FeAl₅ (space group P2₁/m, no. 11), neutral vacant Al site (site 3 of 4), 36-atom host supercell | HSE06 | DOS within ~0.4 eV of EF 0.250 states/eV per atom
BaPtAl₂ (space group Cmcm, no. 63), neutral Al-on-Pt antisite, 32-atom host supercell | GGA-PBEsol | DOS within ~0.4 eV of EF 0.525 states/eV per atom